{"compound": "RhAl", "space_group": "Pm3̄m", "system": "antisite disorder, long-range order parameter 0.75, where 1 is ordered and 0 random", "method": "GGA-PBEsol", "smallest nearest-neighbour separation between aluminum atoms [Å]": 2.53, "smallest separation between any aluminum atom and its nearest rhodium neighbour [Å]": 2.33, "smallest nearest-neighbour separation between rhodium atoms [Å]": 2.54}
{"compound": "TaC", "space_group": "Fm3̄m", "system": "randomly placed Al atoms on Ta sites, 5.8 per 100 lattice sites, or 12% of the Ta sites", "method": "GGA-PBEsol", "smallest nearest-neighbour separation between aluminum atoms [Å]": 2.96, "smallest separation between any aluminum atom and its nearest tantalum neighbour [Å]": 3.03, "smallest separation between any aluminum atom and its nearest carbon neighbour [Å]": 2.11, "smallest nearest-neighbour separation between tantalum atoms [Å]": 3.07, "smallest separation between any tantalum atom and its nearest carbon neighbour [Å]": 2.16, "smallest nearest-neighbour separation between carbon atoms [Å]": 3.01}
{"compound": "RuAl", "space_group": "Pm3̄m", "system": "randomly placed Al vacancies, 6.1 per 100 lattice sites, or 12% of the Al sites", "method": "GGA-PBEsol", "smallest nearest-neighbour separation between aluminum atoms [Å]": 2.67, "smallest separation between any aluminum atom and its nearest ruthenium neighbour [Å]": 2.43, "smallest nearest-neighbour separation between ruthenium atoms [Å]": 2.27}
{"compound": "Ir", "space_group": "Fm-3m", "system": "randomly placed Al atoms on Ir sites, 5.8 per 100 lattice sites", "method": "GGA-PBEsol", "smallest nearest-neighbour separation between aluminum atoms [Å]": 2.80, "smallest separation between any aluminum atom and its nearest iridium neighbour [Å]": 2.62, "smallest nearest-neighbour separation between iridium atoms [Å]": 2.66}
{"compound": "NiAl", "space_group": "Pm3̄m", "system": "randomly placed Ni atoms on Al sites, 2.8 per 100 lattice sites, or 6% of the Al sites", "method": "GGA-PBEsol", "smallest nearest-neighbour separation between aluminum atoms [Å]": 2.82, "smallest separation between any aluminum atom and its nearest nickel neighbour [Å]": 2.39, "smallest nearest-neighbour separation between nickel atoms [Å]": 2.43}
{"compound": "ZrAl (amorphous)", "system": "melt-quenched", "method": "GGA-PBEsol", "remark": "a learned potential made the glass", "minimum Al–Al pair distance r_min [Å]": 2.40, "minimum Al–Zr pair distance r_min [Å]": 2.62, "minimum Zr–Zr pair distance r_min [Å]": 2.66}
{"compound": "PdAl (amorphous)", "system": "melt-quenched", "method": "GGA-PBEsol", "remark": "a learned potential made the glass", "minimum Al–Al pair distance r_min [Å]": 2.60, "minimum Al–Pd pair distance r_min [Å]": 2.38, "minimum Pd–Pd pair distance r_min [Å]": 2.62}
{"compound": "Mo2N", "space_group": "I41/amd", "system": "randomly placed Al atoms on Mo sites, 3.1 per 100 lattice sites, or 5% of the Mo sites", "method": "GGA-PBEsol", "remark": "the perfect host distorts too; even the perfect host changes shape in PBEsol, so it may not keep this structure", "smallest nearest-neighbour separation between aluminum atoms [Å]": 2.85, "smallest separation between any aluminum atom and its nearest nitrogen neighbour [Å]": 1.97, "smallest separation between any aluminum atom and its nearest molybdenum neighbour [Å]": 2.65, "smallest nearest-neighbour separation between nitrogen atoms [Å]": 2.72, "smallest separation between any nitrogen atom and its nearest molybdenum neighbour [Å]": 2.06, "smallest nearest-neighbour separation between molybdenum atoms [Å]": 2.60}
{"compound": "Mo", "space_group": "Im3̄m", "system": "randomly placed Al atoms on Mo sites, 6.0 per 100 lattice sites", "method": "GGA-PBEsol", "smallest nearest-neighbour separation between aluminum atoms [Å]": 2.72, "smallest separation between any aluminum atom and its nearest molybdenum neighbour [Å]": 2.67, "smallest nearest-neighbour separation between molybdenum atoms [Å]": 2.62}
{"compound": "IrAl (amorphous)", "system": "melt-quenched", "method": "GGA-PBEsol", "remark": "a learned potential made the glass", "minimum Al–Al pair distance r_min [Å]": 2.50, "minimum Al–Ir pair distance r_min [Å]": 2.35, "minimum Ir–Ir pair distance r_min [Å]": 2.52}
{"compound": "OsAl", "space_group": "Pm3̄m", "system": "randomly placed Os atoms on Al sites, 6.1 per 100 lattice sites, or 12% of the Al sites", "method": "GGA-PBEsol", "smallest nearest-neighbour separation between aluminum atoms [Å]": 2.87, "smallest separation between any aluminum atom and its nearest osmium neighbour [Å]": 2.51, "smallest nearest-neighbour separation between osmium atoms [Å]": 2.47}
{"compound": "TiAl", "space_group": "P4/mmm", "system": "randomly placed Al vacancies, 5.9 per 100 lattice sites, or 12% of the Al sites", "method": "GGA-PBEsol", "smallest nearest-neighbour separation between aluminum atoms [Å]": 2.69, "smallest separation between any aluminum atom and its nearest titanium neighbour [Å]": 2.69, "smallest nearest-neighbour separation between titanium atoms [Å]": 2.72}
{"compound": "Rh", "space_group": "Fm-3m", "system": "randomly placed Al atoms on Rh sites, 12.0 per 100 lattice sites", "method": "GGA-PBEsol", "smallest nearest-neighbour separation between aluminum atoms [Å]": 2.71, "smallest separation between any aluminum atom and its nearest rhodium neighbour [Å]": 2.56, "smallest nearest-neighbour separation between rhodium atoms [Å]": 2.61}
{"compound": "Mo₃Al", "space_group": "Pm3̄n", "system": "randomly placed Mo atoms on Al sites, 3.1 per 100 lattice sites, or 12% of the Al sites", "method": "GGA-PBEsol", "smallest nearest-neighbour separation between aluminum atoms [Å]": 4.23, "smallest separation between any aluminum atom and its nearest molybdenum neighbour [Å]": 2.72, "smallest nearest-neighbour separation between molybdenum atoms [Å]": 2.43}
{"compound": "TaN", "space_group": "P6̄m2", "system": "randomly placed Al atoms on Ta sites, 5.9 per 100 lattice sites, or 12% of the Ta sites", "method": "GGA-PBEsol", "smallest nearest-neighbour separation between aluminum atoms [Å]": 2.71, "smallest separation between any aluminum atom and its nearest tantalum neighbour [Å]": 2.78, "smallest separation between any aluminum atom and its nearest nitrogen neighbour [Å]": 2.03, "smallest nearest-neighbour separation between tantalum atoms [Å]": 2.82, "smallest separation between any tantalum atom and its nearest nitrogen neighbour [Å]": 2.15, "smallest nearest-neighbour separation between nitrogen atoms [Å]": 2.67}